Computed values

| Formula | Symmetry | Theory | a-axis length [Å] | Crystallographic density D_x [g cm⁻³] | Mean nearest-neighbour distance [Å] | Distance from ruthenium to the closest atom in its first coordination shell [Å] | Longest Ru–neighbour distance in the first coordination sphere [Å] | observed |
|---|---|---|---|---|---|---|---|---|
| Zr4Ru2N | Fd-3m | PBEsol | 12.26 | 8.372 | 2.454 | 2.679 | 3.188 | a = 12.3 Å (eta (filled Ti2Ni type)) |